Computed values

hexagonal AuAg (space group P-6m2) by DFT (PBE) → volumetric mass density 14.13 g/cm^3, ⟨dNN⟩ 2.936 Å, unit-cell parameter a 2.936 Å, unit-cell edge length c 4.797 Å, d_min(Au–any atom) 2.936 Å